Simulation summary

Compound	System	Method	Remark	Result
V_O near the orthorhombic Hf0.5Zr0.5O2(100)/amorphous Al2O3 interface	layer: amorphous Al2O3, distance from interface 1: 5.1 Å, bonded atoms: 3 Al	DFT-r2SCAN	one site in one model; a nearby site is lower; a lower state of another sort isn't counted; a lower structure may be missing; the same calculation in HSE06 missed its lab check	effective correlation energy U (charge +1) -0.36 eV
o-phase Hf0.5Zr0.5O2 MIM stack (TiN(111) electrodes, O excess of 5.6 atoms nm⁻²)	O atom (bonded to 2 Hf at 2.05 to 2.30 Å and 2 Zr at 2.10 to 2.46 Å; 2.5 Å from the defect's centre; 4.1 Å into the orthorhombic Hf0.5Zr0.5O2 from the electrode's outer plane that the polarization points away from) at an O vacancy (4.0 Å into the orthorhombic Hf0.5Zr0.5O2 from the electrode's outer plane that the polarization points away from) in a stack	r2SCAN ΔSCF	atoms' shifts narrowly missed their lab check; one small model of the interface; the oxide has a head-to-head domain wall	core-level O 1s binding-energy shift (relative to the same atom without the defect) -0.05 eV
step HCl* + O* → OH* + Cl* on Ru(0001) with a preadsorbed O coverage of 9.8 nm⁻²	simulation cell of 1.02 nm² in the surface plane	harmonic transition-state theory on r2SCAN+rVV10//rev-vdW-DF2	the same calculation in rev-vdW-DF2 missed its lab check on clean surfaces' barriers	log10 of the forward rate constant in s⁻¹ (200 °C, per site at unit coverages) 12.2; log10 of the forward rate constant in s⁻¹ (300 °C, per site at unit coverages) 12.3; log10 of the forward rate constant in s⁻¹ (400 °C, per site at unit coverages) 12.4; log10 of the backward rate constant in s⁻¹ (300 °C, per site at unit coverages) 5.4
first transition state (TS1) in the aqueous reaction of H2O with GeH2(SiH3)-OH (SiGe model cluster, Ge-O bond cleavage)	3 further explicit waters, in pure water, associative path; at this point: Ge-O forms and 2 H transfers	B3LYP-D4/C-PCM	-	Ge-O distance (bond to the leaving group) 2.097 Å; magnitude of the imaginary frequency 330 cm-1; Ge-O distance (forming bond) 2.238 Å; angle between the forming bond and the bond to the leaving group 173 degrees
F⁻-mediated splitting of Y(OH)2(H2O)-OY(OH)2(H2O) (Y2O3 model cluster) at its Y–O bond under aqueous conditions	3 additional explicit waters, etchant concentration 1 mol/L, via initial coordination of the entering group to the metal	r2SCAN-D4/SMD//B3LYP-D4	this method missed its lab check; rough, as its top isn't a saddle; the metal has fewer neighbors than in many solids, so may react far more easily than its film; the metal may hold too few waters; ωB97M-V's barriers on metals are below measured ones; forms with a further bridge, which can be much lower, were left out	Gibbs energy barrier at 25 °C (largest rise from the reactants or any minimum reached first) 29.4 kJ/mol; log10 of the Eyring rate per bond in s⁻¹ (25 °C, 1 mol/L of etchant) 7.6
O vacancy near the Al2O3/cation-terminated In0.5Ga0.5As(001) interface	d = 0.1 Å into In0.5Ga0.5As, measured from interface 1 (Al2O3 on the upper, cation-terminated (001) face of In0.5Ga0.5As)	DFT-HSE06	one site in one model; shallow levels aren't counted	stable charge across the gap of In0.5Ga0.5As 0.00 e
aqueous Ge–Ge bond scission in the Ge model cluster GeH2(GeH3)–GeH3 by HF	1 extra explicit H2O, 1 M etchant, direct path, no adduct	LC-ωPBE-D3(BJ)/SMD//B3LYP-D4	this method missed its lab check; the change with temperature is unreliable; ωB97M-V's barriers for Ge and SiGe are far above those from measured etch rates	log10 of the Eyring rate per bond in s⁻¹ (80 °C, 1 mol/L of etchant) -18.2
(0001)-oriented AlN with three-quarters of a monolayer of fluorine atoms, referenced to the topmost aluminum layer	C atom (bonded to O, and to Al of the surface) of intact adsorbed CO, areal coverage of 1.00 per square nanometer	r2SCAN ΔSCF on r2SCAN+rVV10 geometries	not checked against measurements; the slab has an unscreened polarization field; a bond of the surface opens	initial-state part of the C 1s shift (relative to C bonded to O in gaseous CO) 2.02 eV